Computed values

## H loss from CH₃CCHCCH₃* to give CH₃CCHCCH₂* and H* on the Al-terminated (001) facet of θ-CuAl₂ already covered by 10.9 O adatoms per nm², 1.46 nm² surface supercell
harmonic transition-state theory on optB88-vdW//rev-vdW-DF2 results
remark: the same calculation in rev-vdW-DF2 missed its lab check on clean surfaces' barriers; the surface itself rearranges; the layer rearranges into a higher form than its reference, and a lower one may exist; the layer has a lower arrangement that the search missed; the barrier may be too high, as the path starts above the reactants' lowest state; may include a further rebuilding of the surface
log₁₀(k_−1/s⁻¹), reverse step, per site with θ = 1 for each reacting adsorbate, T = 300 °C: -8.5

## SiHOC(CH₃)(CHC(CH₃)(O))* → SiH* + acac* on Rh(211), acac: acetylacetonate
harmonic transition-state theory on RPBE//rev-vdW-DF2 results
log₁₀(k_−1/s⁻¹), reverse step, per site with θ = 1 for each reacting adsorbate, T = 300 °C: 5.7

## surface reaction MoOI₂_ads → MoOI_ads + I_ads on single-crystal Mo(321)
harmonic transition-state theory on RPBE//rev-vdW-DF2 results
log₁₀(k_−1/s⁻¹), reverse step, per site with θ = 1 for each reacting adsorbate, T = 300 °C: 8.5

## surface reaction CH₂OH(a) → CHOH(a) + H(a) on the Si termination of hexagonal MoSi₂(101̄1)
harmonic transition-state theory on rev-vdW-DF2 results
remark: this method missed its lab check on barriers
log₁₀(k_−1/s⁻¹), reverse step, per site with θ = 1 for each reacting adsorbate, T = 300 °C: 5.8

## TaI₄* → TaI₃* + I* on the Si-terminated TaSi₂(101̄2) surface
harmonic transition-state theory on RPBE//rev-vdW-DF2 results
remark: the surface itself rearranges
log₁₀(k_−1/s⁻¹), reverse step, per site with θ = 1 for each reacting adsorbate, T = 300 °C: 9.2

## CH₂NH₂(ads) → CH₂(ads) + NH₂(ads) on Si-terminated t-WSi₂(112)
harmonic transition-state theory on RPBE//rev-vdW-DF2 results
remark: the surface itself rearranges
log₁₀(k_−1/s⁻¹), reverse step, per site with θ = 1 for each reacting adsorbate, T = 300 °C: -4.6

## the reaction CH2ICO* → CHICO* + H* on Ru(0001)
harmonic transition-state theory on RPBE//rev-vdW-DF2 results
remark: only an estimate, as no saddle converged; a reactant or product has no intact minimum
log₁₀(k_−1/s⁻¹), reverse step, per site with θ = 1 for each reacting adsorbate, T = 300 °C: 7.5

## elementary step Mo(NH)Br₃* → MoNBr₃* + H* on β-Mo₂N(001) (Mo/N termination)
harmonic transition-state theory on optB88-vdW//rev-vdW-DF2 results
remark: the same calculation in rev-vdW-DF2 missed its lab check on barriers
log₁₀(k_−1/s⁻¹), reverse step, per site with θ = 1 for each reacting adsorbate, T = 300 °C: 3.0

## dissociation of adsorbed SiI₂N(CH₃)₂ into adsorbed N(CH₃)₂ and SiI₂ on Si-terminated C49 TiSi₂(021) (lattice parameters a < c < b)
harmonic transition-state theory on optB88-vdW//rev-vdW-DF2 results
remark: the same calculation in rev-vdW-DF2 missed its lab check on barriers; an adsorbate has partly split; the saddle has no imaginary mode on a rigid slab; further bonds break past the saddle
log₁₀(k_−1/s⁻¹), reverse step, per site with θ = 1 for each reacting adsorbate, T = 300 °C: 7.7

## dissociation step *CH₃C → *CH₃ + *C on the (110) facet of CoAl terminated by both Al and Co
harmonic transition-state theory on RPBE//rev-vdW-DF2 results
remark: a lower minimum than the products' lies just after the saddle
log₁₀(k_−1/s⁻¹), reverse step, per site with θ = 1 for each reacting adsorbate, T = 300 °C: 4.4

## surface reaction Al(CH₃)₃Cl_ads → Al(CH₃)₃_ads + Cl_ads on single-crystal W(110)
harmonic transition-state theory on optB88-vdW//rev-vdW-DF2 results
remark: the same calculation in rev-vdW-DF2 missed its lab check on barriers; the barrier may be far too high, as the path may not begin at the reactant's lowest pose; further bonds break past the saddle
log₁₀(k_−1/s⁻¹), reverse step, per site with θ = 1 for each reacting adsorbate, T = 300 °C: 4.3

## elementary step IrCl₃* + Zn* → IrCl₂* + ZnCl* on Ir(111)
harmonic transition-state theory on optB88-vdW//rev-vdW-DF2 results
remark: the same calculation in rev-vdW-DF2 missed its lab check on barriers; a bond is so stretched that an adsorbate may be little more than its pieces; the saddle is only one stage's, and another may be higher; DFT didn't follow the whole path
log₁₀(k_−1/s⁻¹), reverse step, per site with θ = 1 for each reacting adsorbate, T = 300 °C: 5.7

## reaction Ta(C₂H₅)(CH₃)₃Cl* + H* → Ta(CH₃)₃Cl* + C₂H₆* on Al-terminated Al₃Ta(110)
harmonic transition-state theory on rev-vdW-DF2 results
remark: this method missed its lab check on barriers; only an estimate, as no saddle converged
log₁₀(k_−1/s⁻¹), reverse step, per site with θ = 1 for each reacting adsorbate, T = 300 °C: -6.8

## AlH(CH₃)₂Br(ads) → AlH(CH₃)Br(ads) + CH₃(ads) on γ-TiAl(110) with Al termination
harmonic transition-state theory on RPBE//rev-vdW-DF2 results
remark: further bonds break past the saddle
log₁₀(k_−1/s⁻¹), reverse step, per site with θ = 1 for each reacting adsorbate, T = 300 °C: 6.2

## surface reaction CH₃NH* → CH₃N* + H* on the Si-terminated PtSi(011) surface (axes b < a < c)
harmonic transition-state theory on RPBE//rev-vdW-DF2 results
remark: the surface itself rearranges
log₁₀(k_−1/s⁻¹), reverse step, per site with θ = 1 for each reacting adsorbate, T = 300 °C: 3.3

## reaction BC* → B* + C* on Ni/Si-terminated NiSi(111)
harmonic transition-state theory on r²SCAN+rVV10//rev-vdW-DF2 results
remark: the same calculation in rev-vdW-DF2 missed its lab check on barriers; the surface itself rearranges
log₁₀(k_−1/s⁻¹), reverse step, per site with θ = 1 for each reacting adsorbate, T = 300 °C: 0.9